Computed values

compound	space group	method	optical anisotropy Δn	optical refractive index	experiment
orthorhombic Ca3Ga4O9	Cmm2	r2SCAN0, of the electrons alone, at long wavelengths	0.001	1.734	-
tetragonal Rb2HgSnTe4	I-42m	HSEsol, of the electrons alone, at long wavelengths	0.512	2.639	-
monoclinic Na3ErI6	C2	r2SCAN, of the electrons alone, at long wavelengths	0.035	1.869	-
tetragonal AgCuCdSiSe4	I-4	r2SCAN, of the electrons alone, at long wavelengths	0.000	2.844	-
rhombohedral Bi2TeS2	R3m	r2SCAN, of the electrons alone, at long wavelengths	0.939	3.872	-
monoclinic Ca2Sn3O8	C2/m	r2SCAN, of the electrons alone, at long wavelengths	0.127	1.855	-
B-Nb2O5	C2/c	r2SCANh, of the electrons alone, at long wavelengths	0.262	2.299	refractive index = 2.64 (B, at 632.8 nm)
orthorhombic Gd3FeO6	Cmc2_1	HSE06, on the structure from r2SCAN+rVV10, of the electrons alone, at long wavelengths	0.046	2.020	-
Mg4MnS5	I-4	HSE06, on the structure from r2SCAN+rVV10, of the electrons alone, at long wavelengths	0.001	1.986	-
triclinic Li4TeO5	P-1	r2SCANh, of the electrons alone, at long wavelengths	0.074	1.761	-
orthorhombic BaNb2O6	C222_1	r2SCANh, of the electrons alone, at long wavelengths	0.089	2.145	-
rhombohedral Sr3Ga2O6	R-3	HSE06, of the electrons alone, at long wavelengths	0.014	1.751	-
trigonal LaCoTeO6	P-31c	r2SCAN+U, of the electrons alone, at long wavelengths	0.153	2.070	-
orthorhombic Er2(SO4)3	Pbcn	HSE06, of the electrons alone, at long wavelengths	0.010	1.520	-
trigonal MgZn4O5	P3m1	r2SCAN, of the electrons alone, at long wavelengths	0.012	1.988	-
RaSrTi2O6	P4/mmm	r2SCANh, of the electrons alone, at long wavelengths	0.004	2.344	-
tetragonal Pt4SeS3	I-42m	r2SCAN, of the electrons alone, at long wavelengths	0.811	3.641	-
wolframite-type ScTaO4	-	HSE06, of the electrons alone, at long wavelengths	0.089	2.078	-
monoclinic Ni2Co(PO4)2	P2_1	HSE06, on the structure from r2SCAN+U, of the electrons alone, at long wavelengths	0.087	1.770	-
Rb2CdSnO4	I-4	r2SCAN, of the electrons alone, at long wavelengths	0.036	1.818	-
monoclinic KSbS2	C2/c	r2SCAN, of the electrons alone, at long wavelengths	0.707	2.305	-
cubic CaY2O4	Fd-3m	PBE0, of the electrons alone, at long wavelengths	0.000	1.811	-
Ca3Al2Si3O12	Ia-3d	r2SCAN0, of the electrons alone, at long wavelengths	0.000	1.698	refractive index = 1.73 (grossular garnet, polycrystal, at 589 nm, massive green natural material)
rhombohedral KHoO2	R-3m	r2SCANh, of the electrons alone, at long wavelengths	0.127	1.801	-